| Crystal | Space group | System | Theory | Remark | Result |
|---|---|---|---|---|---|
| Li2CaMgAl2N4 | Pc | - | DFT-HSE06 | - | calculated energy gap 4.43 eV |
| W2V2Ni6O17 | R32, No. 155 | - | r²SCAN+U+rVV10 | - | E_form -1.70 eV/atom |
| HfCaBaO4 | Pnma, No. 62 | - | DFT-HSE06 | - | total magnetic moment per atom 0.00 μB per atom |
| (110)-oriented TiBaSb2 surface | I-42d, No. 122 | - | RPBE | relaxed again to a c axis 11% longer than its try's | H adsorption energy (RPBE) -0.20 eV |
| Y4AlO6(AsO4) | Cc | (11-1) surface | DFT-r2SCAN | - | surface energy σ 1.23 J/m2 |
| (311)-oriented TiZrC surface | F-43m, No. 216 | - | DFT-r2SCAN | - | surface energy σ 2.28 J/m2 |
| Ti8Zn7LiN16 | P1, No. 1 | - | DFT-r2SCAN | the magnetic order is undecided | highest magnetic moment on any atom 0.05 μ_B; saturation magnetisation μ_0M_s 0.02 T; magnitude of the spin polarisation of the Fermi-level density of states 25 % |
| Al2Zn6Cd3S11 | P31m, No. 157 | - | r²SCAN+rVV10 | - | shear modulus of elasticity 28 GPa; Young's modulus (Y) 74 GPa |